Simulation summary

| Compound | Symmetry | Functional | Cell volume per atom [Å³ per atom] |
|---|---|---|---|
| sodium copper oxide NaCu3O4 | Pm-3n, cubic | DFT-r2SCAN | 9.9 |
| strontium cobalt tantalum oxide Sr2CoTaO6 | P-62c, hexagonal | DFT-r2SCAN | 12.2 |
| cesium niobium oxide CsNb3O8 | Pnma, orthorhombic | DFT-HSE06 | 16.9 |
| Be4TeSe3 | Pmm2, orthorhombic | r2SCAN+rVV10 | 18.3 |
| Li2CdSiTe2S2 | C2, monoclinic | DFT-r2SCAN | 25.0 |
| intermetallic Th3Mn | Cmcm, orthorhombic | DFT-r2SCAN | 28.5 |
| hafnium gallium germanide Hf5GaGe3 | P63/mcm, hexagonal | DFT-r2SCAN | 18.3 |
| Hf2Zr2Pb2C3 | P-3m1 | DFT-r2SCAN | 17.4 |
| NdPtPb | P-62m | DFT-r2SCAN | 24.0 |
| intermetallic NbMnCo2 | P4/mmm, tetragonal | DFT-r2SCAN | 13.3 |
| lithium zirconium nitride LiZr2N3 | P3112, trigonal | DFT-r2SCAN | 11.7 |
| AlSiCN | Pmn21 | DFT-r2SCAN | 10.4 |